* ordered WS1.5Te0.5 [P3m1]: DFT (r2SCAN) (remark: doubtful: it includes the strain energy of another functional's geometry) enthalpy of formation -0.62 eV/atom
* Ca5ZnO6 [Amm2]: MACE-MPA-0 (machine-learned potential) enthalpy of formation -2.74 eV/atom
* Cd2HfTiO6 [I4/m]: DFT (PBE) enthalpy of formation -2.32 eV/atom
* Ti3V3Al2C4 [P3m1]: DFT (r2SCAN) enthalpy of formation -0.79 eV/atom
* Ba2GdAg5Se6 [C2/m]: PBE+U enthalpy of formation -1.21 eV/atom
* Y2RhZn [P4/mmm]: WC enthalpy of formation -0.60 eV/atom
* Ni2NH [P-4m2]: revTPSS (remark: doubtful: it includes the strain energy of another functional's geometry) enthalpy of formation 0.29 eV/atom
* BaCaZr2O6 [P4/mmm]: DFT (PBEsol) (remark: doubtful: it includes the strain energy of another functional's geometry) enthalpy of formation -3.30 eV/atom
* TiAlC2 [P4/mmm]: PET-OMAD-S (machine-learned potential) enthalpy of formation -0.12 eV/atom
* HfGePbO6 [P2]: LAK (remark: doubtful: it includes the strain energy of another functional's geometry) enthalpy of formation -1.98 eV/atom
* TaW2Mo [P2/m]: MACE-MPA-0 (machine-learned potential) enthalpy of formation -0.08 eV/atom
* BaLaAl8 [Cmmm]: PET-OMAD-S (machine-learned potential) enthalpy of formation -0.23 eV/atom